Computed values

adatom of O on free-standing monolayer ZrNCl (β)
functional: HSE06 hybrid DFT
remark: a charge is only barely stable
thermodynamically stable charge state with the Fermi level at mid-gap: 0.00 e
maximum stable defect charge q_max: 0.00 e
q_min (stable charge states): -2 e

S-substitutional Cu in freestanding ML 2H-WS₂
functional: HSE06 hybrid DFT
thermodynamically stable charge state with the Fermi level at mid-gap: 0.00 e
maximum stable defect charge q_max: 1 e
q_min (stable charge states): -1 e